formula	case	functional	remark	result
Ir(100) surface carrying 13.6 adsorbed nitrogen atoms per nm², with no termination before adsorption	1.18 nm² cell	r²SCAN+rVV10	a rebuilt layer, which a real surface needn't reach	N_broken (back bonds, per cell) 40
arsenic-doped CdTe (F-43m) with a dopant concentration of 9.0×10²⁰ atoms/cm³ (6.25% of the tellurium replaced)	periodic array of neutral dopants, at the undoped r2SCAN+rVV10 lattice, no spin-orbit coupling	r²SCAN	the same calculation in HSE06 missed its lab check	Moss–Burstein shift from rigid-band doping of the pure host to the same hole concentration 0.386 eV; hole optical mass from rigid-band filling of the pure host to the same carrier concentration 0.637 m₀; bare plasma frequency ωp of the pristine host under rigid-band p-type doping to the same carrier density 1.40 eV
amorphous oxide of Ga and Zn in the atomic ratio 1:5	Zn atom (bonded to 4 O; 3.65 Å from the defect) at an O vacancy holding one H (charge -1; as H on metal; the missing O was bonded to 4 Zn; nearest metals Zn at 1.6 Å, Zn at 1.8 Å, Zn at 2.1 Å, Zn at 2.3 Å and Zn at 3.1 Å)	LAK on r²SCAN geometries	such values missed their lab check; a learned potential made the glass; it may ionize in a larger cell; metals trap two of the electrons, and in HSE06 such forms are almost never as stable as charge +1	⁶⁷Zn quadrupolar coupling constant C_Q 13.8 MHz
a single In adatom on Ta(110)	-	transition-state theory on r²SCAN+rVV10	this method missed its lab check on barriers; only a scale, as the barrier is under 3 kT	single-path hopping rate in the most favourable direction at 400 °C 1.6e+11 s⁻¹
Ru_6 supported on α-cristobalite SiO₂(101) at a surface NH₂ coverage of 4.9 nm⁻²	lowest form found, unreacted with the surface	GGA-PBEsol	the same calculation in r2SCAN+rVV10 missed its lab check; an atom lies within the surface; may include a change of the surface itself; rests on an intact structure that is metastable against reacting with the surface; a cluster reacted with the surface in this method; the flat form may be barely stable, or a saddle; the surface is metastable, as it has a lower form; the flat form isn't level	fragmentation energy into adsorbed clusters of 4 and 2 atoms 4.87 eV; fragmentation energy into adsorbed clusters of 3 and 3 atoms 5.07 eV
amorphous Si₃N₄ surface bearing 4.3 fluorine atoms and 4.3 NH groups per square nanometer	etch step (*N)SiF3 + HF(g) + H2O(g) → *NH + H2O(g) + SiF4(g) (HF breaking the last Si-N back bond, with H2O as the proton's relay; once the site has reacted with 2 HF), at the Si that starts bonded to F at 1.57, F at 1.57, F at 1.58 and N at 1.68 Å, whose 1.68 Å bond breaks, 1.16 nm² cell	RPBE//r²SCAN+rVV10	not checked against measurements; one patch of a glass that a learned potential made; one site of one small amorphous model; the reference surface relaxed to a lower form; the surface is metastable, as it has a lower form	coadsorption energy E_coads of both reactant molecules (negative = bound) -0.50 eV
Zr₂Al₂O₇ glass	reaction Zr-O + H2 → Zr-H + H-O of one molecule with one Zr-O bond, at one 2.23 Å bond picked for a low transition state, with the attacked Zr bonded to 7 O, and the leaving O to 3 Zr at angles of 87° and 146° to the bond	r²SCAN on r²SCAN+rVV10 geometries	the same calculation in r2SCAN+rVV10 missed its lab check on reaction energies; a learned potential made the glass; other bonds change too; the search is unsure in glasses with a metal	reaction energy relative to the gas-phase molecule and the pristine glass (negative = exothermic) 0.80 eV
amorphous oxide of In and Zn in the atomic ratio 1:2	O atom (bonded to 1 In and 3 Zn at 1.90 to 2.08 Å), defect-free, quenched sample 6	r²SCAN	such values missed their lab check; a learned potential made the glass	nuclear quadrupole coupling constant C_Q of ¹⁷O -2.51 MHz; quadrupolar asymmetry 0.17